Q: What does LDA give for Mo at the Σ5 (210)[001] symmetric tilt grain boundary in fcc Cu (substituting for Cu, 1.17 solute atoms per nm²) (remark: the functionals differ on the solute's moment)?
A: The Mo impurity moment is 0.00 Bohr magnetons.